DFT results

Formula & Symmetry & Case & Functional & Remark & Result \\
\hline
MgNi2Ga & Fm-3m & - & LDA & - & density of states within about 0.2 eV of the Fermi energy 0.581 states/eV per atom; average Fermi velocity 5.599 10⁵ m/s \\
RuCo & #10 & - & PBE & - & formation energy per atom 0.17 eV per atom \\
TaWSe$_{2}$Te$_{2}$ & #156 & $\mathrm{N_{Se}}$ (next to 3 W), biaxial ε$_{∥}$ = +2% on (0001), 25% N & LAK & - & density of states within about 0.4 eV of the Fermi energy 0.400 states/eV per atom \\
ordered GeS$_{0.5}$Te$_{0.375}$Se$_{0.125}$ & #8 & - & revPBE & - & directional harmonic mean hole mass ⟨1/m$_{h}$*⟩⁻¹ 0.228 m_e \\
ordered W$_{0.5}$Mo$_{0.5}$S$_{1.75}$Se$_{0.25}$ & #156 & substitutional vanadium impurity at the Mo site (next to 3 S and 3 Se), x_V = 25% & PBE+D3(BJ) & doubtful: the moment doesn't fit the electron count, so bands are partly filled on this k-mesh & cell spin magnetic moment 0.751 μ_B; max. atomic spin moment m$_{s}$ 0.672 μ_B \\
GaAl3N2P2 & Pm & neutral P vacancy (next to 4 Al), 32-atom cell & PBEsol & doubtful & cell spin magnetic moment 0.333 μ_B; max. atomic spin moment m$_{s}$ 0.022 μ_B \\
LiGaSiO4 & C2/m & neutral H interstitial, 28-atom cell & WC & - & theoretical E$_{LUMO}$ − E$_{HOMO}$ 0.000 eV \\
MgCu$_{5}$S$_{6}$ & #8 & $\mathrm{Al_{Cu}}$ (site 1 of 5), x_Al = 20% & PBE & - & lattice parameter a 14.12 Å; b lattice parameter 3.746 Å; unit-cell parameter c 9.002 Å; average of the 4 shortest interatomic distances from the doping site 2.301 Å; per-atom volume change ΔV/V$_{0}$ 2.558 % \\
Ga$_{4}$NP$_{3}$ & #115 & neutral $\mathrm{P_{N}}$, 32 atoms per supercell & HSE06 & - & theoretical largest energy gap near the Fermi level 1.432 eV; theoretical E$_{LUMO}$ − E$_{HOMO}$ 1.432 eV \\
tetrasodium silicate & #2 & neutral $\mathrm{v_{Na}}$ (site 1 of 4), 36-atom cell, chemical potentials of the pure elements & MACE-MPA-0 (machine-learned potential) & - & ΔE$_{f}$ 2.63 eV \\
Sr2N & R-3m & (11-20) surface, 5.7 Å film & r2SCAN & - & density of states within about 0.2 eV of the Fermi energy 0.588 states/eV per atom \\
scandium trialuminide & #123 & $\mathrm{Ge_{Al}}$ (site 1 of 2), biaxial ε$_{∥}$ = -1.5% on (001), 16.7% Ge & PBEsol & - & density of states within about 0.4 eV of the Fermi energy 0.422 states/eV per atom \\
MgZn4S5 & R3m & (11-20) surface, 5.7 Å film & PET-MAD-S 1.6 (machine-learned potential) & - & γ$_{surf}$ 0.60 J/m² \\
S-phase MgCuAl$_{2}$(001) slab & - & 10.6 Å thick & PBE & - & theoretical E$_{g}$ 0.00 eV \\
ordered Mg$_{0.5}$Zn$_{0.5}$S$_{0.5}$Se$_{0.5}$ & #156 & neutral $\mathrm{v_{Se}}$ (next to 4 Mg), 48-atom cell, chemical potentials of the pure elements & PET-MAD-S 1.6 (machine-learned potential) & - & ΔE$_{f}$ 4.33 eV \\
hexagonal lanthanum sesquioxide(0001) slab & - & 18.1 Å thick & WC & - & ionization potential 5.39 eV \\